Simulation summary

| compound | space group | system | functional | remark | overall reaction energy per atom removed [eV] |
|---|---|---|---|---|---|
| fluorinated m-ZrO2(-111) with 18.0 F/nm² | - | reaction Zr* + 4 F* + 3 NH3(g) → Zr vacancy + ZrF(NH2)3(g) + 3 HF(g) at a top Zr atom (originally bonded to 6 F; already out on the surface, 6.4 Å from its lattice site), after surface restructuring, in a cell of 1.33 nm² | r2SCAN+rVV10 | this method missed its lab check on which materials etch; the surface has many rebuilt forms, and lower ones may exist; the surface is metastable, as it has a lower form | 6.41 |
| (111)-oriented Cu2O with a clean surface | - | reaction Cu* + HCl(g) + PMe3(g) → Cu vacancy holding 1 H + CuCl(PMe3)(g) at a top Cu atom (originally bonded to 1 O), in-plane supercell area: 1.24 nm2 | rev-vdW-DF2//r2SCAN+rVV10 | not checked against measurements; its electronic state is in doubt | -1.02 |
| GaF3(01-12) with a single GaF3 unit added | - | reaction Ga* + 3 F* + HI(g) → GaF2I(g) + HF(g) at the added Ga atom (originally bonded to 6 F), in-plane supercell area: 2.01 nm2 | HSE06-D3(BJ)//r2SCAN+rVV10 | r2SCAN+rVV10 missed its lab check on which materials etch | 1.77 |
| bulk ZrF4 | C2/c | etch reaction ZrF4(s) + 2 H2O(g) → ZrF2(OH)2(g) + 2 HF(g) | r2SCAN+rVV10 | - | 3.69 |